{"compound": "CdMn2O4", "space_group": "I4_1/a", "method": "r²SCAN0", "remark": "not the ground state", "calculated band gap [eV]": 3.50}
{"compound": "tetragonal LaC2", "space_group": "I4/mmm", "system": "P = 4 GPa", "experiment": "LaC2 (tI6 (CaC2 type), I4/mmm) at ambient pressure: band gap 0 eV (a metal, no gap)", "method": "r²SCAN+D4", "calculated band gap [eV]": 0.00}
{"compound": "ZrPtS4", "system": "sheet, uniaxial strain ε_yy = -1%, y in-plane and ⊥ shortest lattice vector", "method": "PBEsol", "remark": "without LO-TO splitting", "highest zone-center phonon [cm⁻¹]": 339}
{"compound": "Bi2FeNiO6", "space_group": "R3", "system": "uniaxial strain ε = +2.25% along [0001]", "method": "SevenNet-l3i5 (machine-learned potential)", "energy relative to the unstrained cell [meV/atom]": 1.050, "uniaxial stress, positive in tension [GPa]": 1.243}
{"compound": "RuNiCo2", "space_group": "P4/mmm", "method": "PET-OMat-S (machine-learned potential)", "elastic constant C44 [GPa]": 140.8, "Poisson's ratio (Hill average)": 0.260, "longitudinal speed of sound in a polycrystal [km/s]": 5.583, "transverse speed of sound in a polycrystal [km/s]": 3.181, "elastic Debye temperature [K]": 463.4}
{"compound": "VSnS4", "space_group": "P3m1", "method": "r2SCAN", "remark": "doubtful: it includes the strain energy of another functional's geometry", "formation energy [eV per atom]": -0.69}
{"compound": "AlBN2", "space_group": "P3m1", "method": "GW (G0W0 from PBE)", "calculated smallest direct gap [eV]": 6.350}
{"compound": "La2CoNi7Zn2", "space_group": "P-6m2", "system": "biaxially strained by +3% in the (0001) plane", "method": "r2SCAN", "magnetic moment [μB per atom]": 0.22}
{"compound": "GaN", "experiment": "band gap 3.4 eV (hexagonal)", "method": "HSE06", "calculated band gap [eV]": 3.23}
{"compound": "Sb2Se3", "system": "sheet", "method": "PBE", "calculated smallest direct gap [eV]": 0.906}
{"compound": "NbTiS4", "space_group": "P-6m2", "system": "+3.38% [11-20]/[1-100] shear strain", "method": "r²SCAN+rVV10", "density of states within about 0.2 eV of the Fermi level [states/eV per atom]": 0.482}
{"compound": "In2GaAlN4", "space_group": "P2_1", "system": "+4.5% [100]/[010] shear strain", "method": "GFN1-xTB (tight binding)", "energy relative to the unstrained cell [meV/atom]": 2.859, "shear stress [GPa]": 1.375}
{"compound": "WSeS", "system": "sheet, +0.75% uniaxial strain along a shortest lattice vector", "method": "PBEsol", "calculated band gap [eV]": 1.61}
{"compound": "galena (PbS)", "space_group": "Fm-3m", "experiment": "band gap 0.4 eV (298 K)", "method": "GW (G0W0 from PBE)", "calculated band gap [eV]": 0.60}
{"compound": "MnHfO3", "space_group": "R-3", "method": "SevenNet-l3i5 (machine-learned potential)", "lowest optical phonon at the zone centre (negative if imaginary) [cm⁻¹]": 105.0}
{"compound": "vacancy-ordered double perovskite Rb2SnCl6", "space_group": "Fm-3m", "system": "uniaxial strain ε = +1.5% along [110]", "method": "MACE-MPA-0 (machine-learned potential)", "energy relative to the unstrained cell [meV/atom]": 0.247, "uniaxial stress, positive in tension [GPa]": 0.165}